Computed values

| Formula | Symmetry | Case | Functional | Remark | Result |
|---|---|---|---|---|---|
| bixbyite In<sub>2</sub>O<sub>3</sub> | - | substitutional Ni on the In site, 8a site, CN = 6 (O), d<sub>avg</sub> = 2.18 Å | G₀W₀@r2SCAN + r2SCAN relaxation energies | less sure for a partly filled d or f shell; the host's gap may be too narrow; not converged with the cell's size; not checked against measurements | transition level above valence band (+1/0) 1.76 eV |
| ZnInGaO4 | R3m | Ti on Zn's site | HSE06 + a hydrogenic model with r2SCAN's band mass | less sure for a partly filled d or f shell; the host's gap may be too narrow; this method missed its lab check | transition level above valence band (+2/+1) 2.93 eV; transition level below conduction band (+2/+1) 0.11 eV; transition level above valence band (+1/0) 3.01 eV; transition level below conduction band (+1/0) 0.03 eV |
| in-plane C_S + V_S pair in a suspended 2H-MoS<sub>2</sub> monolayer | - | - | r2SCAN+rVV10 + SOC | such values missed their lab check | transition level above valence band (+1/0) -0.24 eV; transition level below conduction band (+1/0) 1.97 eV; transition level relative to the vacuum level (+1/0) -6.37 eV; transition level above valence band (0/-1) 1.07 eV; transition level below conduction band (0/-1) 0.66 eV; transition level relative to the vacuum level (0/-1) -5.05 eV |
| tetragonal perovskite TiBaO<sub>3</sub> | - | Ni interstitial defect | HSE06 | the perfect host is probably unstable at 0 K; a lower state may be missing; less sure for a partly filled d or f shell; the host's gap is unsure; this method missed its lab check | transition level above valence band (+3/+2) 0.63 eV; transition level below conduction band (+3/+2) 2.74 eV; transition level above valence band (+2/+1) 2.73 eV; transition level below conduction band (+2/+1) 0.64 eV |